Formula & Case & Method & Remark & Result \\
\hline
NH2/NH-terminated β-Si3N4(0001) (6.0 NH2/nm², 6.0 NH/nm²) & etch step (*N)2(*NH)SiBr + HF(g) → (*N)2SiBrF···*NH2 (HF adding across the Si-N back bond (to *NH)), 1.50 nm² cell & rev-vdW-DF2//r2SCAN+rVV10 & not checked against measurements; other bonds change too; the product isn't quite the equation's & relative energy of the product (separated reactants = 0) -0.78 eV \\
cleavage of fluorine from surface-bound SiFI2, with SiI2 and F both staying adsorbed, on TaSi2(10-12) terminated by silicon & - & rev-vdW-DF2 & not checked against measurements & Δ_rE for separately adsorbed species 0.27 eV \\
bare W(110) & reaction [C2H5S]* + Hf(NMe2)4 → NMe2* + [C2H5S]Hf(NMe2)3 (Hf(NMe2)4 = tetrakis(dimethylamido)hafnium) at a full inhibitor layer of diethyl sulfide (bound by Et2S → C2H5S* + C2H5*; 2.7 per nm²), less one molecule per cell,, 1.48 nm² cell & r2SCAN+rVV10 & not checked against measurements & final-state energy with products adsorbed, relative to reactants at infinite separation 0.01 eV; reaction energy from the separated reactants to the separated products 0.94 eV \\
the reaction MoO(NH)* → MoON* + H* on Mo/N-terminated β-Mo2N(001) & - & optB88-vdW//rev-vdW-DF2 & this method puts whole depositions too far uphill & Δ_rE for separately adsorbed species 0.58 eV \\
COOH* dissociation to CO2* + H* at the (111) surface of copper & - & RPBE//rev-vdW-DF2 & not checked against measurements & Δ_rE for separately adsorbed species -0.89 eV \\
dissociation of cyclo[CH(SiI3)CHCHCHCH]* into cyclo[CH(SiI2)CHCHCHCH]* and I* on the Si-terminated (112) surface of tetragonal MoSi2 & - & RPBE//rev-vdW-DF2 & not checked against measurements; the surface itself rearranges & Δ_rE for separately adsorbed species -0.92 eV \\
dissociation of adsorbed CHC into adsorbed C2 and H on O-precovered Mo(110) (14.3 O atoms per nm²) & 1.12 nm² cell & RPBE//rev-vdW-DF2 & not checked against measurements; the surface itself rearranges; the layer rearranges into a higher form than its reference, and a lower one may exist; an adsorbed atom has sunk below the surface; the search may have missed a lower arrangement of the layer & Δ_rE for separately adsorbed species 0.25 eV \\
cleavage of bromine from surface-bound SiBr2CH3, with SiBrCH3 and Br both staying adsorbed, on Mo3Si(110) terminated by silicon & - & r2SCAN+rVV10//rev-vdW-DF2 & not checked against measurements & Δ_rE for separately adsorbed species -0.04 eV \\
WOCl2(a) → WOCl(a) + Cl(a) on the Si-terminated (112) face of the tetragonal polymorph of WSi2 & - & RPBE//rev-vdW-DF2 & this method puts whole depositions too far uphill & Δ_rE for separately adsorbed species -1.34 eV \\
Ti(NH2)Br2* dissociation into TiBr2* and NH2* on the N/Ti-terminated TiN(100) surface & - & r2SCAN+rVV10//rev-vdW-DF2 & this method puts whole depositions too far uphill & Δ_rE for separately adsorbed species 1.12 eV \\
the reaction CCHC(C)CHCHCC* → CCHCHC(C)CHC* + C* on Ru(0001) & - & optB88-vdW//rev-vdW-DF2 & not checked against measurements & Δ_rE for separately adsorbed species -0.55 eV \\
cleavage of hydrogen from surface-bound CH3CNCH3, with CH3NCCH2 and H both staying adsorbed, on RuAl(100) terminated by aluminum & - & r2SCAN+rVV10//rev-vdW-DF2 & not checked against measurements & Δ_rE for separately adsorbed species 0.39 eV \\